WSi$_{2}$ (space group I4/mmm), W$_{\mathrm{Si}}$
functional: PBEsol + dilute-defect thermodynamics
remark: not checked against measurements; may not be converged with the cell's size
apparent defect formation energy at 300 °C, stoichiometric composition: 4.89 eV
apparent defect formation energy at 300 °C, 0.2 at.% excess Si: 7.89 eV
apparent defect formation energy at 300 °C, 0.2 at.% excess W: 0.00 eV